Calculated properties

Formula & Space group & System & Method & Remark & Result \\
\hline
zinc-blende ZnS & F-43m & H migration by the interstitial mechanism, path: the lowest for long-range travel, charge +1 & r²SCAN & not checked against measurements & minimum eigenvalue of ΔP_ij = P_ij(saddle) − ⟨P_ij(ground state)⟩, averaged over orientations, P being the elastic dipole tensor (positive for expansion) -6.7 eV; intermediate principal value of the saddle-point elastic dipole tensor relative to the orientation-averaged ground state (positive = expansive) -0.9 eV; max. principal value of the migration dipole tensor, transition state minus orientational average of the ground state (> 0 for expansion) -0.7 eV \\
interstitial S at the 52.2° Σ75 asymmetric GB in bcc Mo with (3 4̄ 0)/(2 1̄1 10) planes & - & site ranked 13 of 93 from the most stable by a learned potential, 0.67 solute atoms per nm² & r²SCAN + Landauer transport & this method missed its lab check on pure metals' clean boundaries & Δγ_GB (specific resistance change from the clean GB) 0.024 fΩ m²; area-specific resistance 0.968 fΩ m²; average reflection probability R for electrons incident from the (3 4̄ 0) grain 53.6 %; average reflection probability R for electrons incident from the (2 1̄1 10) grain 52.9 %; Landauer conductance per unit area 0.5503 ×10¹⁵ S/m² \\
a-InGaO (In:Ga = 3:1) & - & In atom (bonded to 5 O at 2.07 to 2.32 Å) (the higher in coupling of 2 such), defect-free, quenched sample 4 & r²SCAN & such values missed their lab check, which had only other elements; a learned potential made the glass & ¹¹⁵In C_Q 391 MHz; asymmetry parameter η of the electric field gradient tensor 0.64 \\
isolated neutral N–Zr atom pair & - & lowest electronic state found, relative to the separate atoms & scalar-relativistic r²SCAN & not checked against measurements & interatomic potential at 0.15 Å 9283.0 eV; interatomic potential at 0.2 Å 5435.1 eV; interatomic potential at 0.25 Å 3497.4 eV; interatomic potential at 0.3 Å 2312.8 eV; interatomic potential at 0.35 Å 1576.6 eV; interatomic potential at 0.4 Å 1108.7 eV \\
GaMe3 adsorbed on amorphous Si3N4 with 4.3 NH2 and 4.3 NH per nm² & - & coverage 0.86 per nm², intact & r²SCAN+rVV10 & one small patch, and a learned potential made the glass; the surface is metastable, as it has a lower form & min. d(Ga–N), adsorbate Ga to surface N 2.15 Å; largest change in Ga-C bond length on adsorption 0.032 Å \\
TiCl₃* → TiCl₂* + Cl* on Si-terminated C54-TiSi₂(111) (13.2 preadsorbed Si/nm²) & - & 1.36 nm² cell & r²SCAN+rVV10//rev-vdW-DF2 & the same calculation in rev-vdW-DF2 missed its lab check on clean surfaces' barriers; the search may have missed a lower arrangement of the layer; the clean surface's value is doubtful & transition-state energy relative to that on the clean surface, both referenced to the gas phase 0.32 eV \\
the gas-phase dissociative electron attachment e⁻ + Cu(acac)(PF3) → Cu(PF3) + acac⁻ & - & acac: acetylacetonato & r²SCAN-D4//ωB97X-D3(BJ) & not checked against measurements & thermodynamic threshold energy at 0 K 1.90 eV \\
the reaction Al(CH3)3* + TaBr5* → Al(CH3)3Br* + TaBr4* on Al-terminated Al3Ta(110) & - & - & optB88-vdW//rev-vdW-DF2 & the same calculation in rev-vdW-DF2 missed its lab check; close to its periodic image, so may depend on the cell's size; only an estimate, as no saddle converged; further bonds break past the saddle & activation barrier with respect to the separately adsorbed reactants 0.57 eV \\